GaAs, Si_{As}-Vac_{Ga} complex, charge -1, spin 1/2, about Cs symmetry
functional: HSE
remark: this charge is never the stable one
combined contribution of all arsenic atoms to the net spin magnetisation: 0.86 electrons
combined contribution of all gallium atoms to the net spin magnetisation: 0.14 electrons
combined contribution of all silicon atoms to the net spin magnetisation: 0.00 electrons

GaN, As_{N}-B_{Ga} complex, charge +1, spin 1/2, about Cs symmetry
functional: PBEsol on HSE06 geometries
combined contribution of all arsenic atoms to the net spin magnetisation: 0.29 electrons
combined contribution of all boron atoms to the net spin magnetisation: 0.06 electrons
combined contribution of all gallium atoms to the net spin magnetisation: 0.08 electrons
combined contribution of all nitrogen atoms to the net spin magnetisation: 0.56 electrons